When a single Cu adatom on Cu(111) with Sb in a quarter of its top layer is calculated with r²SCAN+rVV10 (remark: not checked against measurements; the added element's arrangement is assumed), the hopping diffusion barrier in the easiest direction is 0.262 eV and the barrier for exchange with a surface atom is 0.735 eV.

When a single Mo atom adsorbed on Ru(10-10) is calculated with r²SCAN+rVV10 (remark: this method missed its lab check on barriers; the slab's magnetism may be an artefact), the hopping diffusion barrier in the easiest direction is 0.455 eV, the hopping diffusion barrier in the second easiest direction is 1.219 eV and the barrier for exchange with a surface atom is 1.636 eV.

When a single Ru adatom on W(110) with 0.25 ML Cr substituted into the top layer is calculated with r²SCAN+rVV10 (remark: not checked against measurements; the slab's magnetism may be an artefact; the added element's arrangement is assumed), the hopping diffusion barrier in the easiest direction is 0.848 eV.

When a single W adatom on a 1-ML pseudomorphic Pd overlayer on Mo(110) is calculated with r²SCAN+rVV10 (remark: not checked against measurements; the adatom is metastable, as it's lower once it enters or rearranges the surface; the added element's arrangement is assumed), the hopping diffusion barrier in the easiest direction is 0.920 eV and the barrier for exchange with a surface atom is 0.307 eV.

When a single Ir adatom on Ir(111) with 1/4 ML of adsorbed N is calculated with RPBE (remark: not checked against measurements; the added element's arrangement is assumed), the hopping diffusion barrier in the easiest direction is 0.943 eV.